Calculated properties

free-standing ZrO<sub>2</sub> slab (parent phase: polar orthorhombic Pca21, orientation: (001), cation layers: 6), 4 adsorbed H<sub>2</sub>O per face in a 27 Å² cell, negative face given 1 H⁺ taken from the positive face, polar direction c
functional: HSE06 on r2SCAN+rVV10 geometries
remark: this method missed its lab check; some molecules are loosely bound and turn easily; sensitive to the arrangement of H; the k-mesh can miss a band edge
ionisation energy from the bulk band edge (polarisation's positive face): 7.36 eV
ionization energy from the bulk VBM at the negative polar surface: 7.48 eV

the first intermediate in the aqueous cleavage of the Si-O bond of SiF3-OPO(OH)2 (a cluster model of phosphosilicate glass) by water, 3 further explicit waters, in pure water, associative path; at this point: adduct
functional: ωB97M-V/SMD//B3LYP-D4
Wiberg bond order (WBO) of the silicon–oxygen bond to the leaving group: 0.65
IAO charge on the central Si atom: 2.05 e
IAO charge q(O) of the leaving atom: -0.98 e

the aqueous cleavage of the Si-H bond of SiH(GeH3)F-H (a cluster model of SiGe) by F⁻, 3 further explicit waters, etchant at 1 mol/L, associative path
functional: DLPNO-CCSD(T)/CBS//B3LYP-D4 plus ωB97M-V/SMD solvation
remark: this method missed its lab check; no saddle was found, so a constrained structure stands in for it; in ωB97M-V/SMD it lies below a neighboring minimum, so is no barrier from that side
Gibbs free energy of the first transition state (Si-F bond formation) relative to the separated reactants at 25 °C: 33.3 kJ/mol

bare Ru(0001), reaction HfI4 → HfI4* (between the inhibitors) at a full inhibitor layer of ethanol (bound by EtOH → C2H5O* + ½ H2; 5.7 per nm²), less one molecule per cell,, 1.57 nm² cell
functional: r2SCAN+rVV10
remark: not checked against measurements; the inhibitors move aside, over an unknown barrier; the top may be a constrained point on the way into the layer
ΔE‡ relative to the separated reactants: -0.52 eV

amorphous oxide of In and Zn in the atomic ratio 1:3, O vacancy holding one H (charge 0; as H on metal; the missing O was bonded to 2 In and 2 Zn; nearest metals Zn at 2.0 Å, In at 2.1 Å, In at 2.4 Å, Zn at 3.0 Å and Zn at 3.1 Å)
functional: LAK on r2SCAN geometries
remark: not checked against measurements; a learned potential made the glass; this form is never the stable one in HSE06
root-mean-square width of the entire electron spin resonance spectrum arising from indium, gallium and hydrogen hyperfine interactions: 483.9 mT
square root of the second central moment of the full EPR spectrum due to In, Ga and H hyperfine interactions without the nucleus contributing most: 3.8 mT
spin participation ratio (as a fraction of a cell of about 150 atoms): 0.043

peroxide defect formed by hole self-trapping (charge state +2) in amorphous In-Ga-Zn-O (In:Ga:Zn = 3:1:2), on atoms within a few Å of an O site at the top of the valence band, originally bonded to Ga at 1.97 Å, Zn at 1.97 Å, Zn at 2.01 Å, Zn at 2.03 Å, Fermi level at the conduction band minimum, against the perfect film
functional: r²SCAN
remark: a learned potential made the glass; not checked against measurements, and a related check on crystals missed; one site in one model; the holes would rather be in the valence band
E<sub>form</sub>, charge state +2: 2.50 eV

alpha-Al<sub>2</sub>O<sub>3</sub>, complex formed by an aluminum vacancy and hydrogen in an interstitial position, charge -2, C1 symmetry, local vibrational mode: the 3rd highest of 3, a bend or wag of H across its bond to O
functional: r²SCAN
harmonic wavenumber ν̃: 934 cm-1

ZnO, silver on the zinc site, total magnetic moment 2 μB for q = +1 and 1 μB for q = 0
functional: DD-r2SCAN
generalized coordinate change ΔQ, charge states +1/0: 2.77 amu^½ Å
largest atomic displacement between the +1 and 0 charge states: 0.19 Å

free-standing (10-11) film of 4 cation layers cut from hexagonal (P-3m1) La2O3, Miller indices referred to a 3.9 × 3.9 × 6.1 Å cell, clean surface
functional: r2SCAN+rVV10
remark: not checked against measurements; the k-mesh can miss a band edge
average bulk-based EA of the two surfaces: -2.08 eV

bare W(110) against amorphous Si<sub>3</sub>N<sub>4</sub> having 4.3 NH<sub>2</sub> and 4.3 NH sites per nm², initial uptake of methoxo(methyl)bis(methylcyclopentadienyl)hafnium after the inhibitor trimethoxy(propyl)silane (100 Pa; a layer with a one-molecule gap in each cell wherever it stays), 10 Pa precursor partial pressure
functional: transition-state theory on r2SCAN+rVV10 (no better than guessing on published processes)
remark: this method missed its lab check on sticking probabilities; first steps on ideal surfaces, not a film's selectivity; one patch of a glass that a learned potential made; the slab has a lower form; this approach missed its lab check on selectivity
log10 of the uptake rate ratio of W(110) to Si<sub>3</sub>N<sub>4</sub> at 150 °C: 8.5

gas-phase dissociative electron attachment e⁻ + AcOEt → CH3CH2OCO + CH3⁻, parent molecule: ethyl acetate
functional: B2GP-PLYP-D3(BJ)//ωB97X-D3(BJ)
remark: not checked against measurements
thermodynamic threshold energy at 0 K: 3.94 eV

amorphous indium gallium zinc oxide with an atomic ratio of In:Ga:Zn = 5:1:6, O atom (bonded to 1 In and 3 Zn; 3.85 Å from the defect) at interstitial H (charge +1; as a hydroxyl; nearest metals Zn at 2.4 Å, Zn at 2.5 Å, In at 2.5 Å, Zn at 2.5 Å and Ga at 2.6 Å)
functional: HSE06 on r2SCAN geometries
remark: such values missed their lab check; a learned potential made the glass
C_Q(¹⁷O): -1.97 MHz

HBr on the fluorinated (111) surface of bixbyite Y<sub>2</sub>O<sub>3</sub> carrying 3.1 bridging F atoms per nm², undissociated, 0.52 molecules/nm²
functional: r2SCAN+rVV10
remark: at best metastable, as a reacted form is lower in r2SCAN+rVV10
sum of the net atomic Bader charges over the adsorbate: 0.00 e
vacuum level shift upon adsorption: -0.18 eV

CH<sub>2</sub>CH(ads) → C<sub>2</sub>H<sub>2</sub>(ads) + H(ads) on the Mo(321) surface
functional: harmonic transition-state theory on optB88-vdW//rev-vdW-DF2
remark: the same calculation in rev-vdW-DF2 missed its lab check on barriers
log10 of the rate constant of the forward reaction in s⁻¹ at 200 °C: 11.2
log10 of the rate constant of the forward reaction in s⁻¹ at 300 °C: 11.6
log10 of the rate constant of the forward reaction in s⁻¹ at 400 °C: 11.9
log₁₀(k_−1/s⁻¹), reverse step, per site with θ = 1 for each reacting adsorbate, T = 300 °C: 2.3

θ-TaN(0001), with a full layer of NH in the places of the next N
functional: r2SCAN ΔSCF on r2SCAN+rVV10 geometries
remark: its lab check passed, but had no case like this; an idealized termination; its calibration, in a metal, may not carry over
Ta 4f7/2 XPS peak position in the bulk (interior line, binding energy from the Fermi level, calibrated to one measured peak): 23.52 eV

monoclinic (P21/c) ZrO2 with Al on 6.25% of the cation sites and compensating vacancies on 1.56% of the O sites, clamped to the polar phase's (001) plane at -2% biaxial strain, in its own lowest orientation, one quasi-random Zr30Al2O63 cell
functional: HSE06 on r2SCAN+rVV10 geometries
remark: not checked against measurements
energy above the polar Pca2_1 film: -42.1 meV per formula unit

gaseous Mo(CO)(N2)⁻, quartet, anion of: carbonyl(dinitrogen)molybdenum
functional: ωB97X-D3(BJ)
remark: a ground state's spin is unsure
internuclear separation R(Mo–C): 1.963 Å
Mo–N interatomic distance (central atom to ligand): 2.042 Å
C–Mo–N valence angle: 180 deg

F on O's site in amorphous InGaZnO4, charge +1, as a fluoride ion, with F bonded to Ga at 2.13 Å, In at 2.21 Å, In at 2.31 Å, In at 2.45 Å
functional: r²SCAN
remark: a learned potential made the glass
ω<sub>max</sub> of the defect (harmonic, host fixed): 367 cm-1
q<sub>Bader</sub> of that F: -0.81 e

gaseous SiH3Me, name: methylsilane
functional: ωB97M-V without VV10//ωB97X-D3(BJ)
μ: 0.79 D

CuAu-I GaAlAs<sub>2</sub>, chlorine on the arsenic site, ordered phase of the alloy
functional: r²SCAN
number of unpaired electrons per defect of charge +2: 0.0
number of unpaired electrons per defect of charge 0: 0.0
number of unpaired electrons per defect of charge -1: 1
m<sub>loc</sub>(Cl), q = -1, PAW-sphere projection: 0.01 Bohr magnetons

bare W(110), reaction MoCl5 → MoCl4* + Cl* at a full inhibitor layer of acetylacetone (enol) (bound by Hacac → C5H7O2* + ½ H2; 2.7 per nm²), 1.48 nm² cell
functional: r2SCAN+rVV10
remark: an unconfirmed saddle; other bonds change too; the inhibitors move aside, over an unknown barrier
reacting Mo-Cl distance at the transition state: 3.31 Å
reacting Mo-W distance at the transition state: 2.91 Å
reacting Cl-W distance at the transition state: 2.63 Å

LiSr<sub>2</sub>Ge<sub>3</sub> in Pnnm, r²SCAN meta-GGA geometry, axes labelled b, a, c from longest to shortest
functional: LAK + Boltzmann transport with a constant mean free path
remark: the same calculation in r2SCAN missed its lab check; so anisotropic that a polycrystal's value can lie far from the mean; numerically unsure, as it hardly conducts in one direction
295 K Hall concentration (unsigned, from the mean Hall coefficient): 0.370 ×10²² cm⁻³

wurtzite AlN in P63mc, vacancy of Al, net spin 2 μB at charge +1 and 3 μB at charge 0
functional: HISS
remark: may be a broken-symmetry spin state; such values missed their lab check
vertical emission energy for radiative electron capture at charge state +1: 4.36 eV
E<sub>abs</sub> for electron photoemission to the conduction band from q = 0 (vertical): 5.72 eV
vertical photoluminescence energy for hole capture at charge 0: 0.90 eV
vertical hole photoionization energy of the defect in charge state +1: 2.26 eV

a-Si<sub>2</sub>N<sub>2</sub>O with mixed termination (1.7 NH<sub>2</sub> + 3.4 OH + 3.4 NH per nm²), reaction O-H* + SiHCl3 → O-SiHCl2* + HCl, simulation cell cross-section 1.18 nm²
functional: ωB97M-V//r2SCAN+rVV10
remark: r2SCAN+rVV10 missed its lab check on barriers; includes a surface proton's move; its edge-sharing tetrahedra may be unusually reactive; one patch of a glass that a learned potential made; the slab has a lower form
surface reaction barrier starting from the adsorbed state: 0.38 eV